With DFT-LDA, we obtain for a Si-on-B substitution (SiB) (site 1 of 2) in As3 B2 Ga1 in P3m1, trigonal (1 out of 8) (remark: doubtful) a total spin magnetic moment of the cell of 0.212 μ_B and a highest spin moment of any atom of 0.011 μ_B.

Calculations on a neutral Al vacancy in rhombohedral BiAlO3 in R3c (40-atom cell) with r²SCAN+D4 yield a total spin magnetic moment of the cell of 1 μ_B and a highest spin moment of any atom of 0.065 μ_B.

Calculations on Mo substituting for Ru in LiBa3Ru2O9 in P63/mmc (1 in 4) with revPBE (remark: not the ground state) yield a total spin magnetic moment of the cell of 5.825 μ_B and a highest spin moment of any atom of 1.581 μ_B.

Calculations on a neutral vacant Zr site (VZr) in Hf1 O8 Ti1 Zr2 in I4̄2m, tetragonal (24-site supercell) with PBE+U yield a total spin magnetic moment of the cell of 4 μ_B and a highest spin moment of any atom of 0.702 μ_B.

Calculations on a Ti-on-In substitution (TiIn) in In1 N2 Sc1 in R3̄m, rhombohedral (+1.6% (0001) biaxial strain ({111} of the parent cubic lattice), 14.3% Ti-doped) with r²SCAN (remark: doubtful) yield a total spin magnetic moment of the cell of 1 μ_B and a highest spin moment of any atom of 0.534 μ_B.

With DFT-LDA, we obtain for N substituting for O (site 3 of 6) in Ga3AlO6 in Cm (16.7% N) (remark: doubtful) a total spin magnetic moment of the cell of 0.997 μ_B and a highest spin moment of any atom of 0.462 μ_B.

Calculations on a neutral vacant As site (VAs) in Ag1 As1 Ba1 in P6₃/mmc, hexagonal (24-site supercell) with GGA-PBEsol (remark: doubtful) yield a total spin magnetic moment of the cell of 0.478 μ_B and a highest spin moment of any atom of 0.019 μ_B.

With PBE+D3(BJ), we obtain for an As-on-S substitution (AsS) in Bi1 Cl2 Cu1 S1 in Cmcm, orthorhombic (1 out of 6) (remark: doubtful: the moment doesn't fit the electron count, so bands are partly filled on this k-mesh) a total spin magnetic moment of the cell of 0.531 μ_B and a highest spin moment of any atom of 0.104 μ_B.

With GGA-PBEsol, we obtain for a neutral I interstitial in CsCl-type TlI in Pm-3m (32-atom cell) (remark: doubtful) a total spin magnetic moment of the cell of 0.331 μ_B and a highest spin moment of any atom of 0.076 μ_B.

Calculations on Cd substituting for B in calcite-type GaBO3 in R-3c (1 in 8) with r²SCAN yield a total spin magnetic moment of the cell of 1 μ_B and a highest spin moment of any atom of 0.200 μ_B.

With DFT-LDA, we obtain for a Nb-on-Zr substitution (NbZr) in zirconium(IV) oxide (ZrO₂) in Ccce, orthorhombic (+2% biaxial strain in the (110) plane, 1/8 doping) a total spin magnetic moment of the cell of 0.998 μ_B and a highest spin moment of any atom of 0.683 μ_B.

Calculations on a N-on-O substitution (NO) in Ba2 Mn1 Mo1 O6 in Fm3̄m, cubic (16.7% N substitution) with DFT-LDA yield a total spin magnetic moment of the cell of 3.944 μ_B and a highest spin moment of any atom of 3.582 μ_B.